Crystal  System  Theory  Remark  Stored defect energy after relaxation [eV]
disilicon dinitride oxide  recoil event initiated on the nitrogen sublattice, sinoite lattice with c < b < a, 3-fold Si-coordinated site, cell size 200 atoms, temperature 0 K, [-0.82 0.89 1] knock-on, 38° off the vector to a bonded neighbour, O atom 2.5 Å ahead with a lateral offset of 1.0 Å, one simulation with 20.6 eV transferred to the struck atom  r2SCAN meta-GGA  not checked against measurements  10.49